First-principles data

Crystal & Case & Method & Remark & Result \\
\hline
unsupported 5-cation-layer HfO2 (110) slab cleaved from the monoclinic P21/c phase & clean surface & HSE06 on r²SCAN+rVV10 geometries & not checked against measurements; the k-mesh can miss a band edge & surface ionization potential on the side where the vacuum level lies higher 6.35 eV; IP (surface with the lower vacuum level) 6.32 eV; electron affinity referenced to the higher of the slab's two vacuum levels 1.61 eV; electron affinity of the surface with the lower vacuum level 1.57 eV; computed E_gap (counting any surface states) 4.74 eV \\
substrate-free ZrO2 film with a thickness of 5 cation layers, cut parallel to the (111) plane of the polar Pca21 crystal & polar axis along c, 1 H2O adsorbed on each surface and 1 H⁺ transferred from the positive to the negative surface per 46 Å² cell & r²SCAN+rVV10 & the same calculation in HSE06 missed its lab check; sensitive to the arrangement of H; the k-mesh can miss a band edge & bulk-referenced IP on the positive side of the polarization 6.85 eV; ionisation energy I from bulk E_v at the surface with negative bound charge 6.83 eV \\